{"formula": "cesium hexafluorotantalate(V)", "sg": "R-3, rhombohedral", "xc": "HSE06, on the structure from r2SCAN+rVV10, of the electrons alone, at long wavelengths", "HSE06 refractive index": 1.469, "birefringence Δn calculated with HSE06": 0.019}
{"formula": "TlBi", "sg": "Pmma, orthorhombic", "xc": "r2SCAN+rVV10", "net magnetic moment μ [μB per atom]": 0.00}